Task: estimate the HSE result for Sc2S2Te in Immm (+1.5% biaxial strain in the (001) plane).
Answer: lattice constant a 3.965 Å, lattice constant b 5.167 Å, lattice constant c 12.49 Å, density 3.656 g/cm³, mean distance to the nearest neighbour 2.641 Å and shortest distance from Te to its first shell of neighbours 2.914 Å

Task: estimate the r2SCAN+D4 result for BaSSe$_{2}$ in P$\bar{4}$2$_{1}$m, tetragonal.
Answer: hole mass (harmonic mean over directions) 0.955 m_e

Q: What does rev-vdW-DF2 give for Al$_{2}$B$_{3}$N$_{3}$P$_{2}$ in R3m, rhombohedral?
A: The density of states within about 0.2 eV of the Fermi level is 0.129 states/eV per atom.

Q: What does PET-MAD-S 1.6 (machine-learned potential) give for CsH$_{5}$KP in Cm, monoclinic?
A: The shear modulus (Hill average) is 4.63 GPa, the Young's modulus (Hill average) is 11.55 GPa, the Poisson's ratio (Hill average) is 0.248, the longitudinal speed of sound in a polycrystal is 2.503 km/s, the transverse speed of sound in a polycrystal is 1.449 km/s and the elastic Debye temperature is 177.6 K.

Q: What does PET-OMat-S (machine-learned potential) give for FeMnSe3 in P21/m?
A: The bulk modulus is 46 GPa.

Task: estimate the HSE result for GaInLi$_{2}$SSe$_{3}$ in P1, triclinic.
Answer: calculated smallest direct gap 3.033 eV and hole mass (harmonic mean over directions) 0.550 m_e

Task: estimate the GGA-PBEsol result for CaNiN in P4/mmm.
Answer: bulk modulus 111 GPa

Q: What does optPBE-vdW give for Co$_{7}$Pd$_{2}$ in P$\bar{3}$1m, trigonal?
A: The net magnetic moment is 1.37 μB per atom.

Task: estimate the PBEsol+DMFT result for AgCo$_{3}$Cu$_{3}$ in Imm2, orthorhombic.
Answer: calculated band gap 0.00 eV

Task: estimate the r²SCAN result for CGaRe$_{2}$ in C2/m, monoclinic.
Answer: calculated band gap 0.00 eV

Task: estimate the PET-MAD-S 1.6 (machine-learned potential) result for InSc3N4 in Imm2.
Answer: shear modulus (Hill average) 67.16 GPa, Young's modulus (Hill average) 175.9 GPa, Poisson's ratio (Hill average) 0.310, longitudinal speed of sound in a polycrystal 7.239 km/s, transverse speed of sound in a polycrystal 3.801 km/s and elastic Debye temperature 529.6 K

Q: What does HSE give for Ba$_{6}$P$_{5}$Sb in P31m, trigonal?
A: The density is 4.360 g/cm³, the mean distance to the nearest neighbour is 2.835 Å, the lattice constant a is 8.665 Å, the lattice constant c is 6.447 Å and the mean distance from the Ba site to its 6 nearest neighbours is 3.343 Å.